DFT results

With PBE+D4, we obtain for Al₂Se₃ in R3, no. 146 (biaxially strained by +0.75% in the (0001) plane) an orientationally averaged effective hole mass (harmonic average) of 1.185 m0, an E(ε) − E(0) of 0.806 meV/atom and a mean biaxial stress (tension positive) of 0.710 GPa.

Calculations on B₆N₅P in R3, no. 146 (biaxially strained by -2.4% in the (0001) plane) with PBEsol yield an orientationally averaged effective hole mass (harmonic average) of 0.757 m0, an E(ε) − E(0) of 23.12 meV/atom and a mean biaxial stress (tension positive) of -23.41 GPa.

With LDA, we obtain for TaVO5 in P21/m an orientationally averaged effective hole mass (harmonic average) of 2.515 m0.

With PBE, we obtain for Ca₃AsPO₈ in R3m, no. 160 (remark: doubtful) an orientationally averaged effective hole mass (harmonic average) of 2.829 m0.

Calculations on cubic RbPbI₃ with PBE yield an orientationally averaged effective hole mass (harmonic average) of 0.154 m0, a Hill shear modulus of 6.16 GPa, an E_VRH of 16.24 GPa, a stiffness matrix element C11 of 35.52 GPa and a stiffness matrix element C12 of 4.50 GPa.

Calculations on ordered Mg₀.₂₅Cd₀.₂₅Zn₀.₅O in P3m1, no. 156 (uniaxial strain ∥ [112̄0]: +2%, transverse dimensions constant) with PBE yield an orientationally averaged effective hole mass (harmonic average) of 0.648 m0, an E(ε) − E(0) of 2.350 meV/atom and a uniaxial stress σ (positive in tension) of 3.048 GPa.

Calculations on HfGeSi₄N₈ in Pm, no. 6 (biaxially strained by -1.2% in the (001) plane) with PBE (remark: doubtful) yield an orientationally averaged effective hole mass (harmonic average) of 1.362 m0.

With LDA, we obtain for K2CaC2O6 in R-3m an orientationally averaged effective hole mass (harmonic average) of 2.015 m0.

With PBEsol+U+D3(BJ), we obtain for Li₃Cu₅O₄ in C2, no. 5 an orientationally averaged effective hole mass (harmonic average) of 1.085 m0.

With SCAN, we obtain for In₅GaP₆ in P3m1, no. 156 (+1.5% [0001] uniaxial strain) an orientationally averaged effective hole mass (harmonic average) of 0.170 m0.

Calculations on Li₂BiNbO₆ in R3, no. 146 (+1.5% [0001] uniaxial strain) with PBEsol (remark: doubtful) yield an orientationally averaged effective hole mass (harmonic average) of 2.268 m0.

Calculations on In2Ga3N5 in R3m with LDA (remark: doubtful: the gap is so narrow that the bands may be inverted) yield an orientationally averaged effective hole mass (harmonic average) of 0.187 m0.

Calculations on CdPTe₃ in C2/m, no. 12 with PBE+D3(BJ) (remark: doubtful) yield an orientationally averaged effective hole mass (harmonic average) of 0.411 m0.

Calculations on LaGdV₂O₈ in I4̄m2, no. 119 with PBE (remark: doubtful) yield an orientationally averaged effective hole mass (harmonic average) of 4.484 m0.

Calculations on NiAs-type BaO in P63/mmc (-2.4% uniaxial strain along [1-100]) with r2SCAN+D4 (remark: doubtful) yield an orientationally averaged effective hole mass (harmonic average) of 0.941 m0.

Calculations on ordered Cd₀.₅Zn₀.₅Sn₂O₅ in Amm2, no. 38 with LAK (remark: doubtful) yield an orientationally averaged effective hole mass (harmonic average) of 1.277 m0.